DFT results

* ordered In₀.₇₅Ga₀.₂₅N (space group P6₃mc, No. 186): PBE+D2 (remark: doubtful: it includes the strain energy of another functional's geometry) formation energy from the elements -0.14 eV atom⁻¹
* ordered Cd₀.₅Zn₀.₅Se₀.₇₅Te₀.₂₅ (space group Pm, No. 6): vdW-DF formation energy from the elements -0.63 eV atom⁻¹
* Pt8SiGe3 (space group P-6m2): GGA-PBE formation energy from the elements -0.28 eV atom⁻¹
* SnGe₄Si (space group P3m1, No. 156): AM05 (remark: doubtful: it includes the strain energy of another functional's geometry) formation energy from the elements 0.06 eV atom⁻¹
* RuCo₃Si₄ (space group R3, No. 146): GGA-PBEsol formation energy from the elements -0.66 eV atom⁻¹
* HfZrCN (space group P3m1, No. 156): r²SCAN formation energy from the elements -1.42 eV atom⁻¹
* Sr2HfTiO6 (space group C2/m): GGA-PBEsol formation energy from the elements -3.39 eV atom⁻¹
* Nb₄VN₅ (space group I4/mmm, No. 139): r²SCAN+D3(BJ)-ATM (remark: doubtful: it includes the strain energy of another functional's geometry) formation energy from the elements -1.19 eV atom⁻¹